r2SCAN meta-GGA predicts that an In atom (bonded to 5 O and 1 H; to 6 O without the defect; 1.92 Å from the defect) at interstitial H (charge -1; as H on metal; nearest metals Zn at 1.7 Å, In at 1.9 Å, In at 3.1 Å, Zn at 3.2 Å and In at 3.2 Å) in amorphous indium gallium zinc oxide with an atomic ratio of In:Ga:Zn = 4:1:1 (remark: such values missed their lab check, which had only other elements; a learned potential made the glass; usually not the lowest form at this charge) has a ¹¹⁵In quadrupolar coupling constant C_Q of -189 MHz and a quadrupolar asymmetry parameter η_Q of 0.52. r2SCAN on HSE06 geometries gives the Ta_Hf–H_i center in monoclinic hafnia in P2_1/c (charge -1, spin 1/2, about C1 symmetry, nucleus: O with 3 Hf at 2.08 to 2.24 Å, 1 H at 2.16 Å and 1 Ta at 2.17 Å, 2.17 Å from the atom with the most spin) (remark: in a test radical the isotropic part was over 25% off the all-electron value) an isotropic hyperfine parameter a for ¹⁷O of -0.45 MHz and an anisotropic part b of the ¹⁷O hyperfine interaction (A∥ = a_iso + 2b) of -3.17 MHz. HSE06 hybrid DFT predicts that Ni_Sn in rutile tin dioxide in P4_2/mnm (charge +1, spin 1/2, about C2v symmetry, nucleus: Ni with 6 O at 1.85 to 1.93 Å, part of the defect, 1.93 Å from the atom with the most spin) (remark: transition-metal guests' couplings missed their lab check) has a ⁶¹Ni isotropic hyperfine coupling constant a_iso of 14.7 MHz and a dipolar hyperfine parameter T for ⁶¹Ni (A_∥ = A_iso + 2T) of 1.65 MHz. r2SCAN ΔSCF predicts that amorphous indium gallium zinc oxide with an atomic ratio of In:Ga:Zn = 5:1:3 (defect-free) (remark: such values missed their lab check; a learned potential made the glass) has a change in the mean binding-energy difference O 1s minus Ga 2p relative to crystalline β-Ga2O3, mean over 6 quenched samples of -0.39 eV, a mean O 1s minus Ga 2p BE difference, change relative to crystalline β-Ga2O3 (min over 6 quenched samples) of -0.59 eV, a change in the mean O 1s − Ga 2p binding-energy difference relative to crystalline β-Ga2O3, highest of 6 quenched samples of -0.25 eV, a 1-sigma scatter of the change in the average XPS binding energy difference O 1s − Ga 2p (6 quenched samples) of 0.12 eV, a ΔΔE_B(O 1s − In 3d), atom-averaged, relative to crystalline In2O3, mean over 6 quenched samples of 0.01 eV and a Δ(mean ΔBE O 1s − In 3d) vs crystalline In2O3, lowest among 6 quenched samples of -0.05 eV. r2SCAN with a full core hole gives an O atom (neighbours Ga at 1.82 Å (which has 4 O), Zn at 1.99 Å (4 O), In at 2.09 Å (5 O); 2.85 Å from the defect) at an O vacancy (charge +2; the missing O was bonded to 2 In and 1 Ga; nearest metals In at 2.2 Å, Ga at 2.9 Å, Zn at 3.2 Å, In at 3.4 Å and Ga at 3.8 Å) in amorphous In-Ga-Zn oxide (In:Ga:Zn = 2:1:1) (1 eV broadening, energy scale calibrated to ZnO's measured peak) (remark: such values missed their lab check; a learned potential made the glass) an onset energy of the oxygen K-edge NEXAFS spectrum at the 0.25 Mb level of 531.38 eV, a centre of gravity of the oxygen K-edge X-ray absorption spectrum over 528–548 eV of 538.47 eV, an energy of the 1st of 3 peaks in the oxygen K-edge X-ray absorption spectrum of 535.8 eV, an energy position of oxygen K-edge XANES peak 2 of 3 of 538.0 eV and an oxygen K-edge NEXAFS peak position (3rd peak out of 3) of 542.0 eV. DFT (PBEsol) gives B_P in indium phosphide (neutral defect with 2 unpaired electrons) (remark: rough, as its electronic state depends on the k-points; sensitive to a small gap between the defect's levels) a longitudinal force constant Φ_L(B–In) for the 3 In atoms nearest to B of 5.5 eV/Å² and a k_stretch(B–In) for the 4th nearest In of 5.8 eV/Å². HSE06 hybrid DFT gives the Cl_C–P_Si center in 4H-silicon carbide (4H polytype, charge -1, spin 1/2, on the hexagonal site of C and the quasi-cubic site of Si, about C1 symmetry, nucleus: C with 4 Si at 1.88 to 1.90 Å, 4.42 Å from the atom with the most spin) a carbon-13 contact hyperfine coupling of 25.6 MHz, a dipolar ¹³C hyperfine coupling constant T (A∥ = a_iso + 2T) of 1.49 MHz, an integrated spin magnetization in the atom's Voronoi volume of 0.016 electrons, a N_s↑ − N_s↓ in the atom's PAW sphere of 0.004 electrons and a site-projected net spin of p character (PAW sphere) of 0.008 electrons. LAK ΔSCF on r2SCAN geometries gives an O atom (of a hydroxyl; neighbours Zn at 2.00 Å (which has 5 O), Zn at 2.03 Å (4 O); H at 0.974 Å; 0.97 Å from the defect) at interstitial H (charge -1; as a hydroxyl; nearest metals Zn at 2.4 Å, Zn at 2.4 Å, Zn at 2.7 Å, Zn at 2.9 Å and Ga at 3.3 Å) in amorphous ternary oxide containing gallium and zinc in a mole ratio of 1 to 2 (remark: a learned potential made the glass; metals trap two of the electrons, and in HSE06 such forms are almost never as stable as charge +1; includes a lasting rearrangement of the glass; without the cell's charged background, about 0.2 eV higher per unit of positive charge) a core-electron binding energy shift ΔCEBE of O 1s from the O mean in the defect-free film of 0.41 eV.